DFT results

Formula	Symmetry	System	Theory	Remark	Result
PtCuCaGe2	I-4m2	neutral platinum antisite on the germanium site, supercell of 25 atoms	rev-vdW-DF2	-	density of states within about 0.4 eV of the Fermi level 0.438 states/eV per atom
In2TlRbI4	P2/m	neutral indium antisite on the thallium site, 32-atom supercell, elemental reference states	HSE06 hybrid DFT	-	defect formation energy 0.47 eV
ZrTeS4	-	neutral tellurium monovacancy in a sheet, 36-atom supercell, elemental reference states	TM	doubtful: it includes the strain energy of another functional's geometry	defect formation energy 3.32 eV
Ta4Zr2C5Si	Pm	niobium at the tantalum position (6-fold site), 1-in-8 replacement	HSE06 hybrid DFT	-	substitution energy 0.10 eV
CsAuSe2S	C2/c	-	HSE06 hybrid DFT	-	theoretical widest gap near the Fermi level 2.548 eV; theoretical gap between filled and empty levels 2.548 eV
MoV(1 1 0) surface	Pm-3m	8.6 Å thin film	vdW-DF3-opt2	-	work function 4.81 eV
BiCa2F(1 0 0) surface	P21/c	8.8 Å thin film	HSE06 hybrid DFT	-	theoretical band gap 1.23 eV
NiGe	P4/nmm	(001) surface, 19.2 Å film	r2SCAN+rVV10	doubtful	density of states within about 0.2 eV of the Fermi level 0.467 states/eV per atom